## orthorhombic germanium monosulfide (Pnma, orthorhombic)
rVV10 results
ΔE relative to the B1 phase: -46.19 meV/atom

## AgCl (Pm-3m)
DFT (PBEsol) results
ΔE relative to the B1 phase: 78.64 meV/atom